Computed values

According to r2SCAN+rVV10, sodium thorium arsenide (Na<sub>2</sub>ThAs<sub>2</sub>) (space group P-3m1) has a basal-plane hole effective mass of 0.92 m0 and a m*<sub>h</sub>,∥c of 1.2 m0.

At the r2SCAN+rVV10 level, C<sub>8</sub>H<sub>15</sub>Cl<sub>3</sub>N<sub>2</sub>O<sub>4</sub> (space group P2<sub>1</sub>) shows a hole effective mass along the a axis of 5.5 m0 and a hole effective mass along the b axis of 17 m0.

According to r2SCAN+rVV10, silver zinc gold chloride (Ag<sub>2</sub>ZnAuCl<sub>6</sub>) (space group P1) has an effective hole mass along a direction tilted 2° from the c axis of 5.6 m0 and a hole effective mass at 11° from [110] of 31 m0.

At the r2SCAN+rVV10 level, silver sulfide (Ag<sub>2</sub>S) (space group P4/nmm) shows a basal-plane hole effective mass of 0.40 m0 and a m*<sub>h</sub>,∥c of 0.51 m0. In experiments on Ag2S (α, monoclinic, P21/c), the hole mass is 7.8 m_e (density-of-states). In experiments on Ag2S (β), the hole mass is 0.23 m_e.

At the r2SCAN+rVV10 level, cesium yttrium scandium selenide (Cs<sub>3</sub>Y<sub>2</sub>ScSe<sub>6</sub>) (space group C2/m) shows a hole effective mass along the a axis of 0.54 m0, a hole effective mass along the b axis of 0.54 m0 and a hole effective mass perpendicular to the ab plane of 4.3 m0.

According to r2SCAN, sodium chromium hydride (Na<sub>2</sub>CrH<sub>5</sub>) (space group Pnma) has a hole effective mass along the b axis of 47 m0.

At the r2SCAN level, arsenopyrite-type RhP<sub>2</sub> (space group P2<sub>1</sub>/c) shows a hole effective mass at 29° from the a axis of 0.31 m0, a hole effective mass along the b axis of 0.33 m0 and a m<sub>h</sub>* (29° from c*) of 0.57 m0.

At the r2SCAN+rVV10 level, AgZrCl6 (space group C2/m) shows a hole effective mass along the b axis of 2.5 m0, a m*<sub>h</sub> (∥ [101]) of 3.2 m0 and a m*<sub>h</sub> (∥ [10−1]) of 30 m0.

According to r2SCAN, rubidium lanthanum cerium oxide (Rb<sub>2</sub>La<sub>2</sub>CeO<sub>6</sub>) (space group C2/m) has a hole effective mass at 14° from the a axis of 2.0 m0, a hole effective mass along the b axis of 5.2 m0 and a m<sub>h</sub>* (14° from c*) of 14 m0.

According to r2SCAN, Ba2B2O5 (space group P-1) has an effective mass of holes at 21° to the ac-plane normal of 3.0 m0, a hole effective mass at 10° from [011] of 4.9 m0 and a hole effective mass at 12° from the a axis of 24 m0.

At the r2SCAN level, BaPu(BO3)2 (space group R-3) shows a basal-plane hole effective mass of 5.8 m0.

At the r2SCAN+rVV10 level, cesium thulium lutetium sulfide (Cs<sub>2</sub>TmLuS<sub>4</sub>) (space group P-3m1) shows a basal-plane hole effective mass of 0.71 m0 and a m*<sub>h</sub>,∥c of 24 m0.

At the r2SCAN level, monoclinic rubidium potassium fluoride (RbK5F6) (space group C2/m) shows a m*<sub>h</sub> (∥ [10−1]) of 6.3 m0, a m*<sub>h</sub> (∥ [101]) of 22 m0 and a hole effective mass along the b axis of 23 m0.

At the r2SCAN+rVV10 level, C<sub>8</sub>H<sub>18</sub>Si<sub>2</sub> (space group P2<sub>1</sub>/c) shows a hole effective mass at 3° from the a axis of 6.3 m0, a hole effective mass along the b axis of 12 m0 and a m<sub>h</sub>* (3° from c*) of 15 m0.

At the r2SCAN level, calcium palladium fluoride (CaPdF<sub>6</sub>) (space group R-3m) shows a basal-plane hole effective mass of 3.9 m0 and a m*<sub>h</sub>,∥c of 11 m0.

At the r2SCAN level, rubidium barium platinum oxide (RbBa<sub>2</sub>PtO<sub>4</sub>) (space group I4/mmm) shows a basal-plane hole effective mass of 5.8 m0 and a m*<sub>h</sub>,∥c of 8.1 m0.

According to r2SCAN, γ-MgH2 (space group Pbcn) has a hole effective mass along the a axis of 0.92 m0, a hole effective mass along the b axis of 1.0 m0 and a m*<sub>h</sub>,∥c of 2.1 m0.

According to r2SCAN+U, strontium manganese fluoride (SrMnF<sub>4</sub>) (space group Cmcm) has a m*<sub>h</sub>,∥c of 4.5 m0.

At the r2SCAN+rVV10 level, Ga<sub>2</sub>MgSe<sub>2</sub>S<sub>2</sub> (space group R-3m) shows a basal-plane hole effective mass of 1.8 m0 and a m*<sub>h</sub>,∥c of 42 m0.

At the r2SCAN+rVV10 level, YI2Cl (space group C2/m) shows a hole effective mass at 3° from [101] of 0.61 m0, a hole effective mass along the b axis of 2.1 m0 and a hole effective mass at 4° from [10−1] of 2.3 m0.

At the r2SCAN+U level, In<sub>2</sub>Mn<sub>3</sub>Sb<sub>3</sub>O<sub>14</sub> (space group C2/m) shows an effective hole mass along a direction tilted 10° from the c axis of 1.5 m0, a hole effective mass along the b axis of 3.7 m0 and a hole eff. mass (10° from bc-plane normal) of 6.8 m0.

According to r2SCAN+rVV10, potassium uranium plutonium sulfide (K<sub>3</sub>UPu<sub>2</sub>S<sub>6</sub>) (space group C2/m) has a hole effective mass along the b axis of 2.5 m0 and a hole effective mass along the a axis of 2.6 m0.

At the r2SCAN level, Na<sub>4</sub>Ru(NO<sub>2</sub>)<sub>6</sub>·H<sub>2</sub>O (space group C2/c) shows a m<sub>h</sub>* (13° from c*) of 22 m0 and a hole effective mass at 13° from the a axis of 48 m0.

At the r2SCAN level, lanthanum chromium plutonium oxide (LaCrPuO<sub>6</sub>) (space group P-31c) shows a basal-plane hole effective mass of 4.9 m0 and a m*<sub>h</sub>,∥c of 4.0 m0.

According to r2SCAN+rVV10, RbNaLiAs (space group R3m) has a basal-plane hole effective mass of 0.74 m0 and a m*<sub>h</sub>,∥c of 24 m0.

At the r2SCAN+rVV10 level, potassium yttrium neptunium telluride (K<sub>3</sub>Y<sub>2</sub>NpTe<sub>6</sub>) (space group C2/m) shows a hole effective mass at 5° from the a axis of 0.48 m0, a hole effective mass along the b axis of 0.94 m0 and a m<sub>h</sub>* (5° from c*) of 3.0 m0.

According to r2SCAN, gadolinium tantalum oxide (GdTa<sub>3</sub>O<sub>9</sub>) (space group P-1) has a hole effective mass at 16° from [110] of 3.4 m0, a hole effective mass at 5° from [10−1] of 6.0 m0 and a hole eff. mass (31° from bc-plane normal) of 8.7 m0.

According to r2SCAN+U+rVV10, potassium mercury manganese chloride (K<sub>2</sub>HgMnCl<sub>6</sub>) (space group P-1) has an effective mass of holes at 20° to the ac-plane normal of 0.42 m0 and a hole effective mass at 20° from [10−1] of 0.53 m0.

At the r2SCAN level, Ca<sub>3</sub>SiN<sub>3</sub>H (space group C2/c) shows a hole effective mass at 34° from [10−1] of 2.9 m0, a hole effective mass at 21° from [101] of 8.2 m0 and a hole effective mass along the b axis of 10 m0.

At the r2SCAN+rVV10 level, neptunium bromide (NpBr<sub>4</sub>) (space group P2/c) shows a hole effective mass along the b axis of 3.7 m0, a m<sub>h</sub>* (2° from c*) of 3.7 m0 and a hole effective mass at 2° from the a axis of 9.1 m0.

According to r2SCAN, silver magnesium tungsten oxide (AgMg<sub>2</sub>WO<sub>6</sub>) (space group P1) has a hole eff. mass (23° from bc-plane normal) of 1.4 m0, an effective hole mass along a direction tilted 7° from the c axis of 2.4 m0 and a hole effective mass at 15° from [11−1] of 3.0 m0.

According to r2SCAN+rVV10, lanthanum copper selenide (LaCuSe<sub>2</sub>) (space group P3m1) has a basal-plane hole effective mass of 0.56 m0 and a m*<sub>h</sub>,∥c of 1.2 m0.